Sn2SbTe in R-3m
functional: r²SCAN, from the optical spectrum
ωp,intra: 6.66 eV

Sr2LaO3 in Immm
functional: r²SCAN+rVV10, from the optical spectrum
ωp,intra: 4.27 eV

Nb3Sb in Pm-3n
functional: r²SCAN, from the optical spectrum
ωp,intra: 2.43 eV

SrY3Te3I2 in P3m1
functional: r²SCAN+rVV10, from the optical spectrum
ωp,intra: 3.27 eV

Ho3AsSeS in Imm2
functional: r²SCAN+rVV10, from the optical spectrum
ωp,intra: 5.41 eV

NaSn2N2 in R-3m
functional: r²SCAN+rVV10, from the optical spectrum
ωp,intra: 3.44 eV

CaZr2N3 in P-3m1
functional: r²SCAN, from the optical spectrum
ωp,intra: 4.29 eV

AuInAl in R-3m
functional: r²SCAN, from the optical spectrum
ωp,intra: 7.61 eV

LaNi2As2 in I4/mmm
functional: r²SCAN, from the optical spectrum
ωp,intra: 4.22 eV

Ta3SeS8 in P21/m
functional: r²SCAN, from the optical spectrum
ωp,intra: 5.12 eV

ZnGa5O8 in F-43m
functional: r²SCAN, from the optical spectrum
ωp,intra: 2.99 eV

Ho8Bi3O8Te in P4/mmm
functional: r²SCAN, from the optical spectrum
ωp,intra: 4.24 eV

Mg5SiO4 in R-3m
functional: r²SCAN, from the optical spectrum
ωp,intra: 4.93 eV

Mg4Zr7N11 in C2/m
functional: r²SCAN+rVV10, from the optical spectrum
ωp,intra: 4.15 eV

Na3Sc4NbO6N2 in R-3m
functional: r²SCAN+rVV10, from the optical spectrum
ωp,intra: 2.49 eV

Bi2GaO6 in P42/mnm
functional: r²SCAN, from the optical spectrum
ωp,intra: 2.62 eV

Na3PtIn in P-6m2
functional: r²SCAN, from the optical spectrum
ωp,intra: 5.26 eV

Al3Se4 in R-3m
functional: r²SCAN+rVV10, from the optical spectrum
ωp,intra: 3.45 eV

La8BiSe7 in Fm-3m
functional: r²SCAN, from the optical spectrum
ωp,intra: 3.04 eV

Rh2Ir in P63/mmc
functional: r²SCAN, from the optical spectrum
ωp,intra: 8.17 eV

Mg2ZrIr in Fm-3m
functional: r²SCAN, from the optical spectrum
ωp,intra: 4.42 eV

Y15Bi4Mg5AsSe15 in Pmm2
functional: r²SCAN+rVV10, from the optical spectrum
ωp,intra: 3.37 eV

La2Nb3O9 in Imma, wavelength: 633, thickness: 10
functional: PBEsol, from the optical spectrum
ωp,intra: 2.75 eV

LiWN2 in P63/mmc
functional: r²SCAN, from the optical spectrum
ωp,intra: 4.27 eV